Calculated properties

At the r2SCAN+U+rVV10 level, Cs2MnSnBr6 (Fm-3m, no. 225) shows a sizes of spin moments (with spin-orbit coupling, Mn) of 4.51 μB.
According to r²SCAN, MnPt2O6 (P-31m, no. 162) has a sizes of spin moments (with spin-orbit coupling, Mn) of 2.49 μB.
At the r²SCAN level, Fe3Ir3Si2 (R3m) shows a sizes of spin moments (with spin-orbit coupling, Ir) of 0.51 μB and a net spin moment (with spin-orbit coupling) of 10.37 μB per formula unit.
At the r2SCAN+rVV10 level, Y6CoTe2 (Amm2, no. 38) shows a sizes of spin moments (with spin-orbit coupling, Co) of 1.26 μB.